Calculated properties

CsTlSe (cesium thallium selenide) in P4/nmm; r2SCAN+rVV10; density ρ 6.14 g/cc; energy above the convex hull of competing phases 76 meV atom⁻¹; cohesive energy per atom 2.81 eV atom⁻¹
Sc₅N₄ (scandium nitride) in R3̄m; r²SCAN; density ρ 4.01 g/cc; energy above the convex hull of competing phases 16 meV atom⁻¹; cohesive energy per atom 6.30 eV atom⁻¹; D(E_F) 0.28 per eV per atom
Nb4MoSn2Si in I4/mcm; r²SCAN; density ρ 8.58 g/cc; energy above the convex hull of competing phases 42 meV atom⁻¹; cohesive energy per atom 5.63 eV atom⁻¹; D(E_F) 0.65 per eV per atom
chalcopyrite BeSnAs₂ in I4̄2d; r²SCAN; density ρ 5.17 g/cc; energy above the convex hull of competing phases -73 meV atom⁻¹; cohesive energy per atom 3.43 eV atom⁻¹
ottemannite (Sn2S3) in Pnma; r²SCAN; density ρ 4.45 g/cc; energy above the convex hull of competing phases -1 meV atom⁻¹; cohesive energy per atom 3.57 eV atom⁻¹; vs experimental value: density 4.87 g/cm³ (ottemannite, synthetic)
epsilon-indium(II) selenide in P6̄m2; r2SCAN+rVV10; density ρ 5.47 g/cc; energy above the convex hull of competing phases -42 meV atom⁻¹; cohesive energy per atom 3.33 eV atom⁻¹; vs experimental value: InSe (rhombohedral, R3m): density 5.59 g/cm³
CdAl₁₀O₁₆ (cadmium aluminum oxide) in R3m; r²SCAN; density ρ 4.11 g/cc; energy above the convex hull of competing phases 49 meV atom⁻¹; cohesive energy per atom 6.16 eV atom⁻¹
Zr3AlN in Cmcm; r2SCAN+rVV10; density ρ 6.01 g/cc; energy above the convex hull of competing phases -42 meV atom⁻¹; cohesive energy per atom 6.42 eV atom⁻¹; D(E_F) 0.51 per eV per atom